Calculated properties

At the dielectric-dependent range-separated hybrid r2SCAN level, substitutional O on the S site in freestanding GaS monolayer (remark: such values missed their lab check) shows an E(0/−1) - E_VBM of 4.03 eV, an E_CBM - E(0/−1) of 0.26 eV and a position of the 0/-1 defect transition level relative to E_vac of -3.31 eV.
According to TASK, O-deficient site (V_O) with added N close to the a-Al2O3/a-InGa3Zn2O8 interface (1.2 Å deep in a-Al2O3, measured from interface 1) (remark: one site in one model; the glass itself may hold the carrier; includes a wider rearrangement of the stack; the same calculation in HSE06 missed its lab check) has a Fermi level above the amorphous InGa3Zn2O8 VBM at which charge states +3 and +2 have equal formation energy of 0.54 eV.
At the CCSD(T)//ωB97X-D3(BJ) level, the gas-phase dissociation SbOBr3 → SbOBr2 + Br (remark: not checked against measurements) shows a bond dissociation energy (BDE) at 0 K of 2.33 eV.
At the a collision-limit estimate on ωB97M-V//PBE0-D3(BJ) level, the gas-phase reaction ReBr(CO)5 → ReBr(CO)4 + CO (remark: not checked against measurements) shows a log10 of an upper bound on the high-pressure rate constant in s⁻¹ at 200 °C of 4.4, a log10 of an upper bound on the high-pressure rate constant in s⁻¹ at 300 °C of 6.8 and a log10 of an upper bound on the high-pressure rate constant in s⁻¹ at 400 °C of 8.5.
According to rev-vdW-DF2, CH3CCH adsorbed on Al-terminated γ-TiAl(110) has a change in zero-point energy upon adsorption of 0.03 eV, a net Bader charge of the adsorbate of -2.25 e, a work function change upon adsorption at one adsorbate per 1.37 nm² of -0.28 eV and a harmonic ν_max of the adsorbate of 2967 1/cm.
At the RPBE//r2SCAN+rVV10 level, the etch step CH3Cl(g) → CH3 (on 1 O) + Cl (on 1 W) (CH3Cl breaking its C-Cl bond) on clean m-WO3(001) (surface unit cell of 1.08 nm²) (remark: not checked against measurements) shows an adsorption energy of the reactant in the initial state, negative when bound of 0.17 eV and a reaction energy relative to the separated reactants of 0.74 eV.
According to r2SCAN molecular dynamics, the Ga primary knock-on atom (PKA) in GaN (gallium nitride) (space group P6_3mc) (wurtzite phase, primary knock-on atom with 4 N nearest neighbors, 192-atom simulation cell, T = 0 K, initial velocity ~3° from antiparallel to the vector to one of them, 67° from the vector to a nearest neighbor and 72° from the c-axis, aimed 1.3 Å wide of the Ga atom 4.3 Å ahead, one 24.8 eV recoil event) has a kinetic energy of the primary knock-on atom at 5.37 fs of 23.60 eV, a kinetic energy of the primary knock-on atom at 8.1 fs of 22.57 eV, a kinetic energy of the primary knock-on atom at 12.28 fs of 20.80 eV, a kinetic energy of the primary knock-on atom at 18.09 fs of 17.84 eV, a kinetic energy of the primary knock-on atom at 25.94 fs of 13.20 eV and a kinetic energy of the primary knock-on atom at 39.04 fs of 7.31 eV.
At the transition-state theory on optB88-vdW//r2SCAN+rVV10 level, the reaction TaCl5 → TaCl4* + Cl* at a full inhibitor layer of butanethiol (bound by BuSH → C4H9* + S* + ½ H2; 2.7 per nm²) on clean (110) facet of W (1.48 nm² periodic slab, gas held at 10 Pa) (remark: not checked against measurements; from a constrained structure, not a true saddle; the inhibitors move aside, over an unknown barrier; the top may be a constrained point on the way into the layer; with estimated vibrations) shows a log10 k_fwd (k_fwd in s⁻¹, adsorbed reactant) at 400 °C of 8.4.
According to optB86b-vdW, a bilayer of H-MoSTe (S-Mo-Te from the bottom) on MoSe2 in AbA BaB stacking (sites lettered from the bottom, anions in capitals, strained to a common lattice) (remark: not checked against measurements) has a change in electrostatic potential from the bottom vacuum to the top vacuum of 1379.8 mV, a wavenumber of the rigid-layer shear mode of 16.4 1/cm and a layer-breathing mode (LBM) frequency for rigid layers of 31.2 1/cm.
At the HSE06-D3(BJ)//r2SCAN+rVV10 level, the etch step (*Si)SiHCl2 → *SiH + SiCl2(g) (SiCl2 leaving) on Si(111) with a monolayer of H (one on each outermost Si atom) (1.15 nm² supercell) (remark: its k-points omit Γ, so the gap may be too wide) shows a lowest unoccupied energy level of the slab relative to vacuum after the reaction step and removal of any gaseous product of -3.42 eV.
According to HISS, H interstitial in amorphous In-W-O (In:W = 14:1) (N = 156 atoms, sample 1) (remark: a learned potential made the glass; not checked against measurements) has an E_c − E(+1/-1) between the ground-state sites of the two charge states (q = -1: hydride only) of -1.13 eV and an E_C − ε(+1/-1) with each charge state at its lowest-energy site of -0.71 eV.
At the rev-vdW-DF2 level, cyclo[CH(O)CHCH2CHCHCH](ads) + O(ads) → cyclo[CH(O)CHCHCHCHCH](ads) + OH(ads) on Ir(111) (remark: this method missed its lab check) shows a reaction barrier referenced to the separately adsorbed reactants of 1.57 eV.
According to transition-state theory on r2SCAN+rVV10, the reaction RuO4 → RuO3* + O* at a full inhibitor layer of acetylacetone (enol) (bound by Hacac → C5H7O2* + ½ H2; 2.5 per nm²) on bare Ru(0001) (1.57 nm² cell, gas at 10 Pa) (remark: not checked against measurements; the inhibitors move aside, over an unknown barrier; with estimated vibrations) has a log10(r_net / s⁻¹) per site at 150 °C, competing reactions neglected of 4.3, a log10(r_net / s⁻¹) per site at 250 °C, competing reactions neglected of 4.3 and a log10(r_net / s⁻¹) per site at 350 °C, competing reactions neglected of 4.2.
According to r²SCAN, CaPtGa (space group Pnma) (r2SCAN structure, axes b < a < c) has a Fermi velocity averaged over the Fermi surface of 5.56 ×10⁵ m/s.
At the PBEsol (partly with r2SCAN force constants) + T-matrix and Boltzmann transport level, Co on the Al site (Co_{Al}) in α-aluminum oxide (space group R-3c) (1 × 10²⁰ neutral defects per cubic centimeter) (remark: the same calculation in r2SCAN missed its lab check) shows a mean rate of pure mass-difference scattering of phonons by defects at 2 THz of 0.13 ns⁻¹, a mean rate of pure mass-difference scattering of phonons by defects at 3 THz of 0.81 ns⁻¹, a mean rate of pure mass-difference scattering of phonons by defects at 4 THz of 3.7 ns⁻¹, a mean rate of pure mass-difference scattering of phonons by defects at 6 THz of 65 ns⁻¹, a mean rate of pure mass-difference scattering of phonons by defects at 8 THz of 71 ns⁻¹ and a mean rate of pure mass-difference scattering of phonons by defects at 12 THz of 32 ns⁻¹.
At the r2SCAN+rVV10 level, the band of the symmetric C-H stretch of CH2 bonded to C and N (2 modes per cell) at the reacting site after the step Ge-H* + Hf(NEtMe)4 → Ge-Hf(NEtMe)3* + HNEtMe on Ge(100)-(2×1), with one H on each dimer atom (1.3 nm² cell) (remark: the product may have lower forms) shows an average bond length for the stretching mode of 1.104 angstrom and a bond-projected interatomic force constant in Cartesian coordinates of 26.6 eV/Å².
At the ωB97M-V//ωB97X-D3(BJ) level, the dissociative (e,2e) reaction of gas-phase CFClI2 leading to neutral CFI2 and the Cl⁺ ion shows a thermochemical threshold E_th(0 K) of 16.15 eV.
According to transition-state theory on ωB97M(2)//PBE0-D3(BJ), the gas-phase reaction W(OiPr)5 → WH(OiPr)4 + Me2CO (remark: not checked against measurements; the saddle lies below the separated products) has a log10 of the high-pressure-limit rate constant in s⁻¹ at 200 °C of -4.7, a log10 of the high-pressure-limit rate constant in s⁻¹ at 300 °C of -1.6 and a log10 of the high-pressure-limit rate constant in s⁻¹ at 400 °C of 0.7.
According to r²SCAN, L12 ScRh3 (r2SCAN-relaxed structure) has a Fermi velocity averaged over the Fermi surface of 5.44 ×10⁵ m/s.
According to HSE06, interstitial H (H_{i}) in 4H-silicon carbide (4H polytype, charge 0, spin 1/2, about C3v symmetry, nucleus: Si with 4 C at 1.88 to 1.90 Å, 3.65 Å from the atom with the most spin, mean of 3 alike) (remark: this charge is never the stable one; the isotropic part lacks core polarization) has a Fermi-contact hyperfine coupling a for silicon-29 of -8.78 MHz and an anisotropic HF interaction constant b for ²⁹Si (defined by A∥ = a + 2b) of -0.67 MHz.
At the LAK on r2SCAN geometries level, an O atom (neighbours Zn at 1.87 Å (which has 4 O), Zn at 1.96 Å (4 O), In at 2.10 Å (5 O); H at 2.27 Å; 2.27 Å from the defect) at interstitial H (charge 0; as H on metal; nearest metals Zn at 1.8 Å, Zn at 1.8 Å, In at 2.1 Å, Zn at 2.9 Å and In at 3.5 Å) in In-Ga-Zn oxide (amorphous, 5:1:6 metal atomic ratio) (remark: a learned potential made the glass; the structure isn't a minimum in HSE06; this form is never the stable one in HSE06) shows an isotropic component of the ¹⁷O hyperfine tensor of -32.0 MHz, a principal value of A(¹⁷O) with the smallest magnitude of -9.6 MHz, an intermediate-magnitude principal value of the ¹⁷O hyperfine tensor of -9.9 MHz and a largest-magnitude principal component of the oxygen-17 hyperfine interaction of -76.7 MHz.
According to LAK on r2SCAN geometries, an O atom (bonded to 1 In, 1 Ga and 2 Zn; 3.48 Å from the defect) at interstitial H (charge +1; as a hydroxyl; nearest metals Ga at 2.4 Å, In at 2.5 Å, In at 2.7 Å, In at 2.9 Å and In at 3.0 Å) in amorphous InGaZnO4 (remark: such values missed their lab check; a learned potential made the glass) has a NQCC C_Q for ¹⁷O of 3.04 MHz.
At the r2SCAN-D4//ωB97X-D3(BJ) level, the gas-phase proton-transfer reaction SiH4 + HCl → SiH3Cl + H2 shows a H(products) − H(reactants) at 298 K of -79.0 kJ/mol.
At the r2SCAN+rVV10 level, the ligand transfer Cl* + Hacac → acac* + HCl, which hands acac to a top Hf atom (originally bonded to 4 O and 3 Cl) on Cl-terminated m-HfO2(-111) (9.2 Cl nm⁻²) (surface unit cell of 1.31 nm²) (remark: includes the strain of a crowded layer) shows a difference in zero-point energy between the transition state and the adsorbed state (TS minus adsorbed) of -0.11 eV, a change in zero-point energy from the separated reactants to the transition state of -0.07 eV and a ZPE correction to the adsorption energy before reaction of 0.03 eV.
At the ωB97M-V//ωB97X-D3(BJ) level, the gas-phase dissociative ionization e⁻ + RhCp(CO)(N2) → Rh(CO)(N2)⁺ + Cp + 2 e⁻ (remark: not checked against measurements) shows a thermochemical threshold E_th(0 K) of 10.58 eV.
According to r2SCAN on r2SCAN+rVV10 geometries, one Ne atom in a-SiO2 (normal density, bond-switching model) (remark: the same calculation in r2SCAN+rVV10 missed its lab check on average over such films; the glass is a bond-switching model; in some cells the top is approximate, as no saddle converged) has a permeation energy barrier ΔE_perm (top of the easiest pathway through the glass, with the free gas as zero), median value for 5 cells of 0.21 eV and an overall diffusion barrier along the optimal minimum-energy path (MEP) through the glass, referenced to the lowest-energy site (5-cell median) of 0.28 eV.
At the r2SCAN+rVV10//rev-vdW-DF2 level, AlH(CH3)F* → AlHF* + CH3* on Al/Ir-terminated IrAl(110) (remark: the same calculation in rev-vdW-DF2 missed its lab check; a bond is so stretched that an adsorbate may be little more than its pieces) shows a forward activation barrier from the adsorbed reactant of 0.92 eV.
According to transition-state theory on optB88-vdW//r2SCAN+rVV10, HfCl4 adsorbed on a full inhibitor layer of 1,3-dimethylimidazol-2-ylidene (bound by IMe → C5H7N2* + ½ H2; 3.4 per nm²) on bare Cu(111) (1.48 nm² cell) (remark: not checked against measurements; the adsorbed precursor has a lower state, perhaps behind a barrier; with estimated vibrations) has an Arrhenius activation energy E_a,des for desorption of the intact molecule, T = 250 °C of 0.73 eV, a log10 of the molecular desorption rate constant in s⁻¹ at 150 °C of 8.1, a log10 of the molecular desorption rate constant in s⁻¹ at 250 °C of 9.8 and a log10 of the molecular desorption rate constant in s⁻¹ at 350 °C of 10.9.
At the r2SCAN+rVV10 level, a single Mg atom adsorbed on a suspended 2H-WSe2 monolayer (remark: not checked against measurements) shows a formation enthalpy of the neutral defect relative to hcp Mg of 1.55 eV.
At the PBEsol level, LuIrSi (space group Pnma) (r2SCAN-relaxed structure, b < a < c) shows a ballistic conductance per unit area across the (111) plane of 0.275 ×10¹⁵ S/m².
According to PBEsol, Si randomly substituted for W in W5Si3 (pentatungsten trisilicide) (space group I4/mcm) (c = 6.2/100 per lattice site, or 10% relative to W sites only) has an electronic density of states at the Fermi energy, N(E_F) of 0.52 states/(eV atom).
At the optB86b-vdW level, a bilayer of WSSe (S-W-Se from the bottom) on MoSSe (Se-Mo-S from the bottom) in AbA CbC stacking (sites lettered from the bottom, anions in capitals, strained to a common lattice) (remark: not checked against measurements; sensitive to the choice of valence shells) shows a total energy relative to the AbA BaB configuration of 9.94 meV per unit cell and an interlayer distance between facing atomic planes of 3.056 angstrom.